According to PBEsol, Tl2MnCl5Br [#107] has an atomic volume of 25.0 Å³ per atom.

At the SG4 level, CsSnGaF6 [P1] (-2.4% uniaxial strain along [001]) shows an atomic volume of 18.5 Å³ per atom.

According to PBEsol, V4Co4SiGe3 [#215] has an atomic volume of 13.3 Å³ per atom.

At the PBEsol level, RhPdZnAl [#99] (uniaxial strain ε = +1.5% along [110]) shows an atomic volume of 13.5 Å³ per atom.

At the EAM (force field) level, Zr3CuAu5Al3 [#44] shows an atomic volume of 18.8 Å³ per atom.

According to mBEEF, ScHfIr2 [#65] has an atomic volume of 16.6 Å³ per atom.

According to r²SCAN, Pb4GeSn3 [#35] has an atomic volume of 36.9 Å³ per atom.

At the r²SCAN level, CuZn2BS4 [#82] shows an atomic volume of 16.7 Å³ per atom.